Simulation summary

PBEsol run on trigonal BaMg2P2 (barium magnesium phosphide) (P-3m1), +2.25% equibiaxial strain in (0001) finished: frequency of the lowest Γ-point optical mode (negative values denote imaginary frequencies) = 106.2 1/cm, direction-averaged optical dielectric constant = 8.530, zero-frequency electronic refractive index (directional average) = 2.921
PBEsol run on rhombohedral Al2PAs (R3m), -1.2% equibiaxial strain in (0001) finished: frequency of the lowest Γ-point optical mode (negative values denote imaginary frequencies) = 83.70 1/cm, direction-averaged optical dielectric constant = 8.857
MACE-MPA-0+D3(BJ) (machine-learned potential) run on cubic BN, [110] axis strained uniaxially by -2.4% finished: frequency of the lowest Γ-point optical mode (negative values denote imaginary frequencies) = 975.8 1/cm
SevenNet-0 (machine-learned potential) run on W2SO9 (Cmmm) finished: frequency of the lowest Γ-point optical mode (negative values denote imaginary frequencies) = -788.6 1/cm
PBEsol run on HfWB (P3m1) finished: frequency of the lowest Γ-point optical mode (negative values denote imaginary frequencies) = 122.8 1/cm
GFN1-xTB (tight binding) run on tetragonal Si3Ge (P-4m2) finished: frequency of the lowest Γ-point optical mode (negative values denote imaginary frequencies) = 101.5 1/cm
revPBE run on L10 NiCu finished: frequency of the lowest Γ-point optical mode (negative values denote imaginary frequencies) = 182.7 1/cm
PBE run on hexagonal intermetallic RuAl (P-6m2), with the lattice vectors of AgAl finished: frequency of the lowest Γ-point optical mode (negative values denote imaginary frequencies) = 133.4 1/cm
PBE run on cubic diamond (C), [001] axis strained uniaxially by +3% finished: frequency of the lowest Γ-point optical mode (negative values denote imaginary frequencies) = 1243 1/cm, direction-averaged optical dielectric constant = 5.907, zero-frequency electronic refractive index (directional average) = 2.430, ne − no = 0.078 [experimental value: unstrained C (diamond, Fd-3m): electronic permittivity = 5.5, refractive index = 2.419 (at 589 nm, yellow light); unstrained C (graphite, P63/mmc): size of the birefringence = 0.5 (single crystal)]
rev-vdW-DF2 run on tetragonal CdFeO2 (cadmium iron oxide) (P4/mmm) finished: frequency of the lowest Γ-point optical mode (negative values denote imaginary frequencies) = 98.22 1/cm
PBEsol run on Li2MgZrO4 (I-4m2) finished: frequency of the lowest Γ-point optical mode (negative values denote imaginary frequencies) = -64.85 1/cm, direction-averaged optical dielectric constant = 4.038, zero-frequency electronic refractive index (directional average) = 2.010, ne − no = 0.029
r2SCAN run on L12 TaRh3 finished: frequency of the lowest Γ-point optical mode (negative values denote imaginary frequencies) = 126.2 1/cm